We ran r²SCAN ΔSCF on a hydroxyl's O at interstitial H (charge -1; with two electrons trapped on metals) in amorphous InGaZnO_x (In/Ga/Zn molar ratio 3/1/1) (remark: a learned potential made the glass; most sites may ionize in a larger cell; most sites include a lasting rearrangement of the glass; most sites are probably less stable than at charge +1) and found that its O 1s XPS BE shift variability between sites (1 SD, n = 15) is 0.37 eV.

We ran DFT (r2SCAN) on polar orthorhombic HfO2 (space group Pca2_1) with 3.12% of the cations replaced by In and 3.12% by Ta (fully relaxed Hf30InTaO64 supercell, one special quasi-random structure) (remark: not checked against measurements) and found that its bulk modulus K (VRH) is 217 GPa and its shear modulus (Voigt–Reuss–Hill average) is 116 GPa.

When an O atom (bonded to 2 In and 2 Zn at 1.91 to 2.16 Å) in amorphous InGaZnO_x (In/Ga/Zn molar ratio 2/1/2) (defect-free quenched configuration #3) is calculated with HSE06 on r²SCAN geometries (remark: such values missed their lab check; a learned potential made the glass), the ¹⁷O quadrupole coupling constant (C_Q) is 2.79 MHz.

When an isolated pair of neutral Cu and Hf atoms (lowest electronic state found, the interaction energy over the bare nuclei's repulsion) is calculated with scalar-relativistic r²SCAN (remark: not checked against measurements; lacks spin-orbit coupling, which matters here), the screening function of the repulsive pair potential at 1.6 Å is 0.000355, the screening function of the repulsive pair potential at 1.8 Å is 9.07e-05, the screening function of the repulsive pair potential at 2 Å is -5.2e-05 and the screening function of the repulsive pair potential at 2.2 Å is -0.000129.

We ran r²SCAN + transition-state theory with r²SCAN vibrations on AlCu (space group C2/m, #12) (at stoichiometry, unit cell with monoclinic angle β = 125°) (remark: this method missed its lab check on diffusion in compounds; leaves out a mechanism that could be faster; a lower path may exist) and found that its E_a of the net-transport (non-tracer) diffusivity of Al along a at 300 °C is 1.99 eV, its base-10 logarithm of the net-transport diffusion coefficient of aluminum along [100], as distinct from its tracer value, in cm²/s at 100 °C is -27.4, its base-10 logarithm of the net-transport diffusion coefficient of aluminum along [100], as distinct from its tracer value, in cm²/s at 300 °C is -18.1, its base-10 logarithm of the net-transport diffusion coefficient of aluminum along [100], as distinct from its tracer value, in cm²/s at 400 °C is -15.5, its pre-exponential factor of the net-transport (not tracer) diffusion coefficient of Al along a is 0.2 cm²/s and its activation volume of the non-tracer, net-transport diffusivity of Al in the [100] direction is 0.94 atomic volumes.

When an H atom (of a hydroxyl; nearest O at 0.982 and 1.77 Å; its O has In at 2.20 Å (which has 6 O), In at 2.22 Å (6 O), In at 2.22 Å (6 O)) at interstitial H (charge +1; as a hydroxyl; nearest metals Zn at 2.4 Å, Zn at 2.4 Å, In at 2.7 Å, In at 2.7 Å and In at 2.7 Å) in low-density a-InGaZnO4 (ρ = 5.24 g/cm³) is calculated with LAK on r²SCAN geometries (remark: such values missed their lab check, which had only other elements; a learned potential made the glass), the ²H quadrupole coupling constant C_Q is 0.232 MHz and the asymmetry parameter η of the electric field gradient tensor is 0.05.

We ran r²SCAN+rVV10//rev-vdW-DF2 on the dissociation step *Mo(C6H6)(CO) → *Mo(CO) + *C6H6 on O/Mo(110) with 8.0 O atoms per nm² already on the surface (lateral cell area: 1.12 nm²) (remark: the same calculation in rev-vdW-DF2 missed its lab check on clean surfaces' barriers; the barrier may be too high, as the path starts above the reactants' lowest state; the layer rearranges into a higher form than its reference, and a lower one may exist; only an estimate, as no saddle converged; it binds differently on the clean surface) and found that its transition-state energy relative to that on the clean surface, both referenced to the gas phase is 2.86 eV.

We ran rev-vdW-DF2//r²SCAN+rVV10 on the reaction C3H9OSi* + H2 → C3H10OSi + H* at a full inhibitor layer of (dimethylamino)trimethylsilane (bound by SiMe3(NMe2) + H* → SiC3H9* + C2H7N; 3.9 per nm²) on a-Ta2O5 (4.7 OH/nm²) (slab cell with a surface area of 1.27 nm²) (remark: r2SCAN+rVV10 missed its lab check on layers' densities and losses; one patch of a glass that a learned potential made; the slab has a lower form) and found that its activation barrier from the adsorbed state is 1.62 eV, its ΔE‡ relative to the separated reactants is 1.55 eV, its reaction energy from the separated reactants to the adsorbed products is 1.52 eV, its reaction energy from the separated reactants to the separated products is 1.90 eV, its ΔE_r for non-interacting reactants going to non-interacting products, with the surface annealed is 1.38 eV and its byproduct desorption energy, E_des is 0.37 eV.

When the (C_Si–Li_i) defect complex in α-quartz silicon(IV) oxide (space group P3_221, #154) (charge 0, C1 symmetry, local vibrational mode: the highest of 3, mainly a stretch of O-C) is calculated with RPBE at r²SCAN's lattice (remark: its lab check passed, but had no case like this), the wave number within the harmonic approximation is 1302 cm⁻¹.

We ran r²SCAN+rVV10//rev-vdW-DF2 on the dissociation of adsorbed Co(C2H5)Cl into adsorbed Co(C2H4)Cl and H on the Al/Co-terminated CoAl(110) surface (remark: this method puts whole depositions too far uphill; the energy of spin polarization is rev-vdW-DF2's; the program warned about an electronic state; the slab's lower magnetic state isn't used) and found that its reaction energy E_rxn, non-interacting separate adsorbates is -1.06 eV.

We ran PBEsol on HSE06 geometries on an O vacancy with added 2 H (charge 0; 0.3 Å into the amorphous SiO2 from the interface; nearest its centre are O at 1.8 Å, H at 2.0 Å and O at 2.2 Å) in a stack of m-HfO2(001) on a-SiO2 (remark: atoms' shifts narrowly missed their lab check; one small model of the interface; atoms move off their sites) and found that its initial-state O 1s BE with the defect minus that without it, for one atom 2.8 Å from the defect center is 0.00 eV, its initial-state Hf 4f BE with the defect minus that without it, for one atom 2.8 Å from the defect center is -0.27 eV, its initial-state O 1s BE with the defect minus that without it, for one atom 2.9 Å from the defect center is 0.04 eV, its initial-state Hf 4f BE with the defect minus that without it, for one atom 3.3 Å from the defect center is -0.09 eV, its initial-state O 1s BE with the defect minus that without it, for one atom 3.7 Å from the defect center is 1.38 eV and its initial-state O 1s BE with the defect minus that without it, for one atom 4.0 Å from the defect center is -0.28 eV.

We ran r²SCAN on HSE06 geometries on Co_Si in c-elemental silicon (charge 0, spin 1/2, about C3v symmetry, nucleus: Si with 4 Si at 2.34 to 2.36 Å, 3.91 Å from the atom with the most spin, mean of 3 alike) (remark: not fully relaxed; may be spin-contaminated; the isotropic part lacks core polarization) and found that its A_iso(²⁹Si) is -23.3 MHz and its anisotropic ²⁹Si hyperfine constant b (A∥ = a + 2b) is -3.78 MHz.

When gas-phase dissociative attachment (e + AlH(NiPr2) → NiPr2 + AlH⁻) is calculated with ωB97M-V//ωB97X-D3(BJ) (remark: not checked against measurements), the thermochemical threshold E_th(0 K) is 2.19 eV.

When gaseous Cu(OEt) (name: ethoxocopper) is calculated with binary-encounter-Bethe (BEB) theory on Hartree-Fock orbitals with an ωB97M-V threshold (remark: not checked against measurements; Hartree-Fock's electronic state may differ from DFT's), the maximum total electron-impact ionization cross section is 10.2 Å² and the electron energy at the peak of the ionisation cross section is 97 eV.

We ran r²SCAN+SOC + Boltzmann transport with a constant mean free path on PbRh (space group P6/mmm, #191) (DFT-r2SCAN optimised crystal structure) (remark: the same calculation in r2SCAN missed its lab check; so anisotropic that a polycrystal's value can lie far from the mean) and found that its ordinary Hall effect (OHE) coefficient in a weak a-axis magnetic field at 295 K (negative for electrons) is 0.106 ×10⁻¹⁰ m³/C, its R_H (ordinary, B → 0, B ∥ c, T = 295 K, negative if electron-like) is -26.7 ×10⁻¹⁰ m³/C and its direction-averaged initial slope dρ_H/dB of the ordinary Hall resistivity at 295 K (negative if electron-like) is -8.85 ×10⁻¹⁰ m³/C.

When BF adsorbed on Ir(211) is calculated with optB88-vdW//rev-vdW-DF2 (remark: the same calculation in rev-vdW-DF2 missed its lab check), the formation energy (gas-phase references: BH3, HF, H2) is -3.39 eV.